Compound & Symmetry & System & Functional & Remark & Surface energy per unit area [J m⁻²] \\
\hline
Ba3Ge5 & Cmcm & (221) surface & DFT-r2SCAN & - & 0.57 \\
Ca$_{8}$Pt$_{7}$CF$_{48}$(01$\bar{1}$2) surface & R$\bar{3}$, no. 148 & - & DFT-r2SCAN & - & 0.08 \\
Ba$_{2}$TiSi$_{2}$O$_{8}$(001) surface & P4bm, no. 100 & - & DFT-r2SCAN & may be polar & 1.13 \\
Cu$_{3}$AlSe$_{4}$(211) surface & I$\bar{4}$2m, no. 121 & - & r2SCAN+rVV10 & - & 0.68 \\
NaTa$_{3}$N$_{5}$(010) surface & Cmcm, no. 63 & - & DFT-r2SCAN & - & 1.04 \\
La$_{9}$In$_{4}$(120) surface & I4/m, no. 87 & - & DFT-r2SCAN & - & 0.87 \\
Ca2MgTeO6 & P21/c & (111) surface & r2SCAN+rVV10 & - & 1.75 \\
LiWO$_{3}$(01$\bar{1}$2) surface & R3c, no. 161 & - & DFT-r2SCAN & - & 1.20 \\